First-principles data

Compound & Space group & Functional & Density of states within about 0.2 eV of the Fermi level [states/eV per atom] \\
\hline
GaSn3 & #225 & LDA & 0.628 \\